DFT results

DFT-HSE06 gives SrLiBi (P-6m2) a volume of 30.3 Å³ per atom.
HSE06@PBE gives GeSe2Sn (Pm, no. 6) (+1.5% axial strain in the [010] direction) a calculated smallest direct gap of 1.389 eV.
DFT-PBEsol gives Li9NO3 (Pm-3m, no. 221) a lowest optical phonon at the zone centre (negative if imaginary) of -161.7 cm⁻¹, a mean electronic relative permittivity of 3.527, an onset of strong absorption (10 per μm) of 3.909 eV, a reflectance at 589 nm of 10.76 %, a refractive index at 589 nm of 1.976 and an extinction coefficient at 589 nm of 0.000.
PET-OMAD-S (machine-learned potential) predicts that Hf2V3Rh intermetallic (R-3m, no. 166) (-1% equibiaxial strain in (0001)) has an energy relative to the unstrained cell of 2.312 meV/atom and a mean in-plane stress, positive in tension of -2.373 GPa.
rev-vdW-DF2 predicts that Ti2Ta2Nb2C3 (titanium tantalum niobium carbide) (C2/m, no. 12) has a density of states within about 0.2 eV of the Fermi level of 0.505 states/eV per atom.
DFT-PBEsol gives Mg6SnAl intermetallic (P4/mmm, no. 123) an energy of formation of -0.08 eV per atom.
DFT-PBEsol predicts that ZnMn2TiO6 (zinc manganese titanium oxide) (R3, no. 146) (+0.75% equibiaxial strain in (0001)) has a net moment of 0.20 μB per atom.
DFT-HSE06 gives Sr2CrNbO6 (C2/m) (spins alternating (010) planes) a net moment of 0.00 μB per atom.
SevenNet-l3i5 (machine-learned potential) predicts that MgSc2Zr (P4/mmm) (remark: doubtful: it relaxed to a cell whose proportions differ from the given one's by over 8%) has a shear modulus (Hill average) of 16.60 GPa, a Young's modulus (Hill average) of 44.24 GPa, an elastic constant C11 of 71.00 GPa, an elastic constant C12 of 27.33 GPa, an elastic constant C13 of 32.35 GPa and an elastic constant C33 of 70.99 GPa.
RPA@PBEsol predicts that MnCu2 (Immm) (remark: doubtful: it includes the strain energy of another functional's geometry) has an energy of formation of 0.02 eV per atom.
DFT-r2SCAN gives ZrNiSi3 (zirconium nickel silicide) (Cmmm, no. 65) (3 GPa) a longest distance from Si to its first shell of neighbours of 2.337 Å and a change in volume of -1.858 %.
DFT-PBEsol gives Ni3In4Sn (P4mm) a volume of 17.6 Å³ per atom.
DFT-PBEsol gives Mn3AuN (manganese gold nitride) (P-4m2, no. 115) (+3% (110) biaxial strain, out-of-plane dimension fixed) a calculated band gap of 0.00 eV.
DFT-PBEsol predicts that Fe (Fm-3m, no. 225) (AFM ↑↑↓↓) has a net moment of 0.00 μB per atom. In the lab, Fe (bcc, Im-3m) shows a saturation moment per atom of 2.18 μB (derived from saturation magnetisation).
DFT-PBEsol predicts that Na3AuTe2 (I4132) (+3.6% uniaxial strain along [111]) (remark: doubtful) has a hole mass (harmonic mean over directions) of 1.973 m_e.
N12 predicts that Cd2Hg3S2Se3 (Cm) (-1.2% biaxial strain in the (100) plane) has an energy relative to the unstrained cell of 2.057 meV/atom and a mean in-plane stress, positive in tension of -0.886 GPa.
HSE06+BSE gives K2CAs2 (I4/mmm) a median energy of the optical transitions of 3.486 eV.
PBE+U gives Fe2Ge4O14Sr3 (C2, no. 5) a calculated gap between filled and empty bands at the mesh's k-points, which can be wider than the band gap (0 if under 0.1 eV) of 2.34 eV.
DFT-PBEsol gives Ni2ZrTi intermetallic (C2/m, no. 12) a density of states within about 0.2 eV of the Fermi level of 0.689 states/eV per atom.
r2SCAN+D3(BJ) predicts that HfPtSe2Te2 (P3m1, no. 156) has a density of 8.354 g/cm³, a mean distance to the nearest neighbour of 2.663 Å, a lattice constant a of 3.856 Å, a lattice constant c of 12.14 Å and a mean distance from the Hf site to its 6 nearest neighbours of 2.770 Å.
rev-vdW-DF2 predicts that GeH3Cl (Cmc21) has a calculated band gap of 4.42 eV.
mBEEF predicts that GeHf3O (Cmcm, no. 63) has a density of states within about 0.2 eV of the Fermi level of 0.280 states/eV per atom.
DFT-PBEsol gives Ru2CuAl intermetallic (P2/m, no. 10) a volume of 13.1 Å³ per atom.
DFT-PBEsol predicts that Y2Ni5Si2 (yttrium nickel silicide) (P4/mmm, no. 123) (remark: without LO-TO splitting) has a top optical phonon of 405 cm⁻¹.